Computed values

DFT (r2SCAN) predicts that monoclinic MgAl (C2/m) (keeping the MgGa lattice) (remark: doubtful) has an average Fermi velocity of 10.87 10⁵ m/s. Experimentally, unstrained Fe3Pt (ordered fcc, Pm-3m) has an ordered moment of 2.7 μB (for Fe). v2-sregTM gives L12 Fe<sub>3</sub>Pt (Pm-3m) (+3% [110] uniaxial strain) an average Fermi velocity of 3.657 10⁵ m/s, a spin polarization near the Fermi level of -64.97 % and a highest spin moment of any atom of 2.878 μB. rev-vdW-DF2 gives hexagonal InBi<sub>2</sub> (P6/mmm) (+0.8% [1-100] uniaxial strain) (remark: doubtful) an average Fermi velocity of 10.17 10⁵ m/s. MN15-L predicts that hexagonal RuGe (P6<sub>3</sub>/mmc) (optimized from the NiAs prototype) (remark: doubtful) has an average Fermi velocity of 2.134 10⁵ m/s. HISS predicts that rhombohedral Zr<sub>2</sub>PbB (R-3m) (keeping the Zr<sub>2</sub>GaB lattice) (remark: doubtful) has an average Fermi velocity of 7.127 10⁵ m/s. r2SCAN+SOC gives rhombohedral Sr<sub>2</sub>PtCd (R3m) (remark: doubtful) an average Fermi velocity of 4.693 10⁵ m/s. DFT (PBEsol) predicts that RuGe2 (P4/mmm) (on the lattice of RuSi2) (remark: doubtful) has an average Fermi velocity of 3.958 10⁵ m/s. hybrid DFT (HSE06) gives hexagonal close-packed Ti an average Fermi velocity of 4.775 10⁵ m/s. WC predicts that cubic AuAg (Pm-3m) (remark: doubtful) has an average Fermi velocity of 11.33 10⁵ m/s. LDA (VWN) predicts that rhombohedral RbPrSe<sub>2</sub> (R-3m) has an average Fermi velocity of 0.260 10⁵ m/s, a spin polarization near the Fermi level of 100 % and a highest spin moment of any atom of 2.039 μB. OFR2 gives tetragonal MgGa<sub>2</sub> (I4/mmm) (remark: doubtful) an average Fermi velocity of 10.94 10⁵ m/s. LAK gives tetragonal AgCu (P4/mmm) (+1% [100] uniaxial strain) (remark: doubtful) an average Fermi velocity of 12.66 10⁵ m/s. DFT (r2SCAN) predicts that NbPdAg (I4mm) (on the lattice of ZrPdAg) has an average Fermi velocity of 1.660 10⁵ m/s, a second-order elastic constant C<sub>11</sub> of 114.8 GPa, a second-order elastic constant C<sub>12</sub> of 138.1 GPa, a second-order elastic constant C<sub>13</sub> of 84.45 GPa, a second-order elastic constant C<sub>33</sub> of 186.8 GPa and a second-order elastic constant C<sub>44</sub> of 42.48 GPa. DFT (PBEsol) predicts that monoclinic SnGe (C2/m) (under biaxial strain of -3.6% in the (010) plane) (remark: doubtful) has an average Fermi velocity of 9.522 10⁵ m/s. DFT (LDA) predicts that hexagonal ZrV<sub>2</sub> (P6/mmm) (remark: doubtful) has an average Fermi velocity of 2.618 10⁵ m/s. DFT (r2SCAN) predicts that TaNbC2 (P-6m2) (remark: doubtful) has an average Fermi velocity of 4.747 10⁵ m/s.